amorphous HfO2 with 6.7 OH per nm², Hf(NO3)4 adsorbed on a full inhibitor layer of (dimethylamino)trimethylsilane (bound by SiMe3(NMe2) + H* → SiC3H9* + C2H7N; 2.5 per nm²), 1.19 nm² cell / transition-state theory on optB88-vdW//r2SCAN+rVV10 (remark: not checked against measurements; it binds more strongly between the inhibitors; one patch of a glass that a learned potential made; rates may be too high at low temperature; with estimated vibrations) / Arrhenius activation energy of molecular desorption at 250 °C: 0.74 eV / log10[k_des,mol (s⁻¹)] at 150 °C: 8.8 / log10[k_des,mol (s⁻¹)] at 250 °C: 10.5 / log10[k_des,mol (s⁻¹)] at 350 °C: 11.6